Computed values

| Compound | Symmetry | System | Functional | Remark | Result | observed |
|---|---|---|---|---|---|---|
| Ba$_3$Sc$_2$O$_5$Te | P4/mmm, No. 123 | - | DFT-HSE06 | - | formation energy -3.1 eV per atom | - |
| Tl2CoFeO6 | R3 | - | r2SCAN+U, averaged at 300 K | - | mean hole mass 2.56 mₑ | - |
| Li7BaZn2 | R3m | - | DFT-r2SCAN | - | calculated band gap 0.0 eV | - |
| NbWO$_5$(OH) | P1, No. 1 | - | r2SCAN+rVV10 | - | formation energy -2.3 eV per atom | - |
| NaP | P212121 | - | DFT-r2SCAN | - | magnetic moment 0.0 μB per atom | - |
| Ni3Sn-type Ti$_3$In | - | - | linear response in PBEsol | - | electron-phonon coupling λ 0.32 | - |
| ZnFeInO4 | R3m | - | DFT-HSE06 | - | calculated band gap 3.0 eV | - |
| SnF2 | P-3m1 | - | DFT-r2SCAN | - | density 6.61 g/cm³; energy above competing phases 214 meV/atom; cohesive energy 3.86 eV/atom; states at Fermi level 0.01 per eV per atom | SnF2 (C2/c): cohesive energy = 3.81 eV per atom (heats of formation); SnF2 (monoclinic, C2/c): density = 4.85 g/cm³ |
| YBiCu2S4 | P3m1 | - | DFT-PBEsol | - | Debye mean of the sound speeds 2.64 km/s; highest sound speed in any direction 5.00 km/s; lowest sound speed in any direction 1.86 km/s; acoustic impedance of a polycrystal 26.6 MRayl; least lattice thermal conductivity at 300 K by Cahill's model 0.66 W/(m K) | - |
| Y$_5$PtTe$_4$ | C2/m, No. 12 | - | r2SCAN+rVV10 | - | magnetic moment 0.1 μB per atom | - |
| LaAuSb$_2$ | P4/nmm, No. 129 | - | DFT-r2SCAN | - | density 9.07 g/cm³; energy above competing phases 39 meV/atom; cohesive energy 3.98 eV/atom; states at Fermi level 0.24 per eV per atom | - |
| YGaO | P4/nmm, No. 129 | - | r2SCAN+rVV10 | - | magnetic moment 0.0 μB per atom | - |
| Zn$_2$P$_2$Se$_6$ | P$\bar{3}$1m, No. 162 | - | r2SCAN+rVV10 | - | density 4.84 g/cm³; cohesive energy 3.05 eV/atom | - |
| SrNi$_2$As$_2$ | I4/mmm, No. 139 | wavelength: 633, thickness: 10 | PBEsol, from the optical spectrum | - | plasma energy of the free electrons 4.56 eV | - |
| Ba$_8$Ti$_3$SiS$_{16}$ | Pm, No. 6 | - | r2SCAN with independent particles and HSE06's gap, at long wavelengths | - | long-wave birefringence by independent particles 0.064; long-wave refractive index by independent particles 2.29 | - |
| Rb2GaCl7 | P21/m | - | DFT-HSE06 | - | electronic permittivity 2.45; lowest optical vibration at Γ -18 cm⁻¹; highest vibration at Γ, with the longitudinal shift 408 cm⁻¹ | - |
| SbSCl | Pm, No. 6 | - | r2SCAN+D4 | - | volume 29 Å³ per atom | - |
| LiAg3Br4 | Pm-3m | - | r2SCAN+rVV10 | - | formation energy -0.7 eV per atom | - |
| LaWRe | Imma | - | DFT-r2SCAN | - | formation energy 0.3 eV per atom | - |
| BaGeSi | P3m1, No. 156 | - | DFT-PBEsol | - | logarithmic mean energy of the phonons that couple 17.1 meV; product of λ and the phonons' mean square energy 137 meV² | - |
| bismutohauchecornite (Bi$_2$Ni$_9$S$_8$) | - | - | r2SCAN+rVV10 | the magnetic order is undecided | magnetic moment 0.0 μB per atom | - |
| 6R-PbI$_2$ | - | - | r2SCAN+rVV10 | - | density 5.99 g/cm³; energy above competing phases -731 meV/atom; cohesive energy 2.73 eV/atom | PbI2 (P-3m1): cohesive energy = 139.7 kcal/mol; PbI2 (hexagonal, P-3m1): density = 6160 kg/m³ (298 K) |
| KNa4Cl5 | R-3m | - | DFT-HSE06 | - | calculated band gap 6.5 eV | - |
| Cu$_3$Se$_2$S | Cmcm, No. 63 | - | r2SCAN+rVV10 | - | formation energy -0.2 eV per atom | - |
| MoTc$_2$C | R$\bar{3}$m, No. 166 | - | time-dependent LDA | - | main peak of electron energy loss by TDDFT 27.1 eV | - |
| BeB$_2$C$_2$ | P6$_3$/mmc, No. 194 | - | DFT-r2SCAN | - | formation energy -0.1 eV per atom | - |
| brannerite-type ThTi$_2$O$_6$ | - | - | r2SCAN+rVV10 | - | static dielectric constant 29 | - |
| Ba$_2$ZrS$_4$ | Cmce, No. 64 | temperature: 300 | Boltzmann equation in PET-MAD, on a structure that the potential relaxed and DFT didn't | - | share of the lattice thermal conductivity that is tunnelling between modes at 300 K by the Boltzmann equation in a learned potential 27 %; share of the heat-carrying phonons' scattering that is by four-phonon collisions at 300 K by the Boltzmann equation in a learned potential 15 %; free path beyond which half of the heat is carried at 300 K by the Boltzmann equation in a learned potential 2.6 nm | - |
| MgPdZnGe | F$\bar{4}$3m, No. 216 | - | DFT-r2SCAN | - | volume 16 Å³ per atom | - |
| BaBiO2I | I4mm | - | r2SCAN+rVV10 | - | magnetic moment 0.0 μB per atom | - |
| Lu$_4$Nb$_3$O$_{12}$(AsO$_4$) | P$\bar{4}$, No. 81 | - | r2SCAN+rVV10 | - | density 7.79 g/cm³; cohesive energy 6.91 eV/atom | - |
| CaCd$_2$Sb$_2$ | P$\bar{3}$m1, No. 164 | - | r2SCAN+rVV10 | - | static dielectric constant 22 | - |